First-principles data

| Crystal | Symmetry | Method | B<sub>0</sub> [GPa] |
|---|---|---|---|
| tetragonal MgZrBi | P4/nmm, tetragonal | r²SCAN | 69 |
| monoclinic RbNbCl<sub>6</sub> | C2/c, monoclinic | r²SCAN+rVV10 | 16 |
| NbTiLaKO₆ | F4̄3m | r²SCAN | 191 |
| Ca4Ta2O9 | P-3c1 | r²SCAN | 128 |
| ScSnO2 | R-3m | r²SCAN | 128 |
| hexagonal Pt<sub>2</sub>Sn<sub>3</sub> | P6<sub>3</sub>/mmc, hexagonal | r²SCAN | 119 |
| LuRuGe | Pnma | r²SCAN | 143 |
| rhombohedral Y<sub>8</sub>TiN<sub>6</sub> | R-3, rhombohedral | r²SCAN | 98 |
| monoclinic Ca<sub>3</sub>Pd<sub>7</sub>Si<sub>4</sub> | C2/m, monoclinic | r²SCAN | 113 |
| LiVSi<sub>2</sub>O<sub>6</sub> pyroxene | - | r²SCAN+U | 133 |
| orthorhombic Na<sub>3</sub>Ag | Pmmn, orthorhombic | r²SCAN | 15 |
| rhombohedral Ag<sub>3</sub>TeSe | R32, rhombohedral | r²SCAN | 52 |
| SbSiTe₃ | R3m, #160 | r²SCAN+rVV10 | 35 |
| monoclinic CaV<sub>4</sub>O<sub>6</sub> | C2/c, monoclinic | r²SCAN+U | 177 |
| rhombohedral TiWC<sub>2</sub> | R-3m, rhombohedral | r²SCAN | 324 |
| tetragonal Li<sub>2</sub>ZnSiTe<sub>4</sub> | I-42m, tetragonal | r²SCAN+rVV10 | 34 |